Neutral Vac$_\text{Si}$ in hexagonal molybdenum disilicide (27-site supercell, μ_Si at the Si-rich limit) was studied in DFT-PBE, where its formation energy equals 1.68 eV. Within DFT-PBEsol, ordered Sn$_{0.25}$Si$_{0.75}$O$_2$ in P2 is found to have a mean electron effective mass of 0.36 m_e.